Simulation summary

compound  space group  expt.  method  bulk modulus [GPa]
cubic CdF3Rb  Pm-3m, no. 221  bulk modulus 61.4 GPa (adiabatic)  DFT-r2SCAN  66
BeSe7TeZn7  P1, no. 1  -  DFT-r2SCAN  64
As4S3  P21/m, no. 11  As4S3 (dimorphite, Pnma): bulk modulus 17 GPa (isothermal, static compression)  r2SCAN+rVV10  11
F2Mn  I41/amd, no. 141  F2Mn (rutile, P42/mnm): bulk modulus 89.1 GPa (293 K, isothermal, Hill average of single-crystal constants, pulse ultrasonic)  r2SCAN+U  74
S3TlYZn  Cmcm, no. 63  -  r2SCAN+rVV10  37
BeI6Zr  Cm, no. 8  -  DFT-r2SCAN  8
Pd7RhS8  Pm, no. 6  -  DFT-r2SCAN  125
Ag8HfK8Mg8O32Sn7  P1, no. 1  -  r2SCAN+rVV10  114